Calculated properties

hcp nickel (space group P63/mmc, hexagonal); rSCAN (remark: doubtful: it includes the strain energy of another functional's geometry); energy relative to the fcc structure: 48.02 meV/atom
Ag (space group I4/mmm); r²SCAN (remark: doubtful: it includes the strain energy of another functional's geometry); energy relative to the fcc structure: 26.68 meV/atom
Al (space group Im-3m); LDA (VWN) (remark: doubtful: it includes the strain energy of another functional's geometry); energy relative to the fcc structure: 99.99 meV/atom